Simulation summary

Task: estimate the G0W0@ωB97X-D3(BJ)//ωB97X-D3(BJ) result for gaseous InMe2(SH) (name: dimethyl(sulfanyl)indium) (remark: not checked against measurements).
Answer: binding energy of occupied level 2 (counted from the highest, with levels of like energy grouped) 9.7 eV, binding energy of occupied level 3 (counted from the highest, with levels of like energy grouped) 9.9 eV, binding energy of occupied level 4 (counted from the highest, with levels of like energy grouped) 12.8 eV, binding energy of occupied level 5 (counted from the highest, with levels of like energy grouped) 14.1 eV, binding energy of occupied level 6 (counted from the highest, with levels of like energy grouped) 14.1 eV and binding energy of occupied level 7 (counted from the highest, with levels of like energy grouped) 21.7 eV

Q: What does G0W0@ωB97X-D3(BJ)//ωB97X-D3(BJ) give for gaseous InBr3(py) (name: tribromo(pyridine)indium) (remark: not checked against measurements)?
A: The binding energy of occupied level 2 (counted from the highest, with levels of like energy grouped) is 10.4 eV, the binding energy of occupied level 3 (counted from the highest, with levels of like energy grouped) is 11.0 eV, the binding energy of occupied level 4 (counted from the highest, with levels of like energy grouped) is 11.3 eV, the binding energy of occupied level 5 (counted from the highest, with levels of like energy grouped) is 12.0 eV, the binding energy of occupied level 6 (counted from the highest, with levels of like energy grouped) is 12.0 eV and the binding energy of occupied level 7 (counted from the highest, with levels of like energy grouped) is 14.0 eV.

Task: estimate the G0W0@ωB97X-D3(BJ)//ωB97X-D3(BJ) result for gaseous GaMe2(NHMe) (name: dimethyl(methylamido)gallium) (remark: not checked against measurements).
Answer: binding energy of occupied level 2 (counted from the highest, with levels of like energy grouped) 10.0 eV, binding energy of occupied level 3 (counted from the highest, with levels of like energy grouped) 10.9 eV, binding energy of occupied level 4 (counted from the highest, with levels of like energy grouped) 13.2 eV, binding energy of occupied level 5 (counted from the highest, with levels of like energy grouped) 13.8 eV, binding energy of occupied level 6 (counted from the highest, with levels of like energy grouped) 14.5 eV and binding energy of occupied level 7 (counted from the highest, with levels of like energy grouped) 14.5 eV

Task: estimate the G0W0@ωB97X-D3(BJ)//ωB97X-D3(BJ) result for gaseous Te(SiH3)2 (name: bis(silyl)tellurium) (remark: not checked against measurements).
Answer: binding energy of occupied level 2 (counted from the highest, with levels of like energy grouped) 10.3 eV, binding energy of occupied level 3 (counted from the highest, with levels of like energy grouped) 10.8 eV, binding energy of occupied level 4 (counted from the highest, with levels of like energy grouped) 12.7 eV, binding energy of occupied level 5 (counted from the highest, with levels of like energy grouped) 13.2 eV, binding energy of occupied level 6 (counted from the highest, with levels of like energy grouped) 17.1 eV and binding energy of occupied level 7 (counted from the highest, with levels of like energy grouped) 18.1 eV